{"compound": "AsP", "space_group": "R-3m", "system": "nanosheet, 2-layer", "method": "vdW-DF3-opt2", "ionization potential [eV]": 5.9}
{"compound": "ScBr2I", "space_group": "C2/m", "system": "sheet, 1 layer", "method": "r2SCAN+D3(BJ)", "ionization potential [eV]": 7.1}
{"compound": "InK4Br5(001)", "space_group": "I4/m", "system": "6.5 Å slab", "method": "r2SCAN+D4", "ionization potential [eV]": 5.3}
{"compound": "ordered In0.6Ga0.4P0.4Sb0.6(11-20)", "space_group": "R3m", "system": "6.5 Å slab", "method": "HSE06 hybrid DFT", "ionization potential [eV]": 5.2}
{"compound": "In5NP3As", "space_group": "Cm", "system": "(010) surface, 8.1 Å film", "method": "MS1", "ionization potential [eV]": 5.4}
{"compound": "MnV2Br6", "space_group": "C2/m", "system": "nanosheet, number of layers: 1", "method": "r2SCAN+rVV10", "remark": "not the ground state", "ionization potential [eV]": 5.3}
{"compound": "ordered Ga0.5Al0.5P(11-20)", "space_group": "R-3m", "system": "5.8 Å slab", "method": "DFT (PBEsol)", "ionization potential [eV]": 5.0}
{"compound": "MoScO2(11-20)", "space_group": "R-3m", "system": "6.0 Å slab", "method": "vdW-DF-cx", "ionization potential [eV]": 1.8}
{"compound": "orange mercury diiodide", "space_group": "I4_1/amd", "system": "nanosheet, number of layers: 1", "method": "HSE06+D3", "ionization potential [eV]": 7.1}
{"compound": "RbVBr3", "system": "(10-10) film, about 13 Å thick", "method": "DFT (PBEsol)", "ionization potential [eV]": 2.6}
{"compound": "Ba4PI5(100)", "space_group": "C2/m", "system": "10.1 Å slab", "method": "HSE12s", "ionization potential [eV]": 5.1}
{"compound": "P2S3 (diphosphorus trisulfide)", "space_group": "Pmn2_1", "system": "nanosheet, 4-layer", "method": "HSE12s", "ionization potential [eV]": 6.7}